hydroxylated α-cristobalite SiO2(101) (single silanols, 4.9 OH/nm²), C atom (in C7H9O2Si; bonded to 3 H and O) of the adsorbed product of the step O-SiPh(OMe)2* + H2O → O-SiPh(OH)(OMe)* + MeOH (earlier: SiPh(OMe)3 binds at O-H and loses OMe as MeOH), coverage 0.61 per nm²; r²SCAN ΔSCF on r²SCAN+rVV10 geometries (remark: not checked against measurements; the product may have lower forms); ΔEB(C 1s) relative to C bonded to 3 H and O in the free SiPh(OMe)3 molecule -0.14 eV